First-principles data

* antipolar Pbca phase of ZrO2 with 6.25% Si substitution on the cation sublattice, clamped to the polar phase's (001) plane at +2% biaxial strain, in its own lowest orientation, one quasi-random Zr30Si2O64 cell: LDA (remark: not checked against measurements) energy difference ΔE w.r.t. the monoclinic (m) film 90.6 meV per formula unit
* antipolar Pbca phase of Hf0.5Zr0.5O2 with 6.25% Si substitution on the cation sublattice, clamped to the polar phase's (111) plane at +1% biaxial strain, in its own lowest orientation, one quasi-random Hf15Zr15Si2O64 cell: HSE06 on r2SCAN+rVV10 geometries (remark: not checked against measurements; the monoclinic phase is strongly distorted) energy difference ΔE w.r.t. the monoclinic (m) film 30.4 meV per formula unit
* antipolar Pbca phase of Hf0.5Zr0.5O2 with 6.25% Ge substitution on the cation sublattice, clamped to the polar phase's (001) plane at +3% biaxial strain, in its own lowest orientation, one quasi-random Hf15Zr15Ge2O64 cell: HSE06 on r2SCAN+rVV10 geometries (remark: not checked against measurements) energy difference ΔE w.r.t. the monoclinic (m) film 159.2 meV per formula unit
* antipolar o-HfO2 (Pbca) with 6.25% Al cation substitution compensated by 1.56% vacancies on the O sublattice, clamped to the polar phase's (111) plane at +3% biaxial strain, in its own lowest orientation, one quasi-random Hf30Al2O63 cell: PBEsol (remark: not checked against measurements) energy difference ΔE w.r.t. the monoclinic (m) film 54.9 meV per formula unit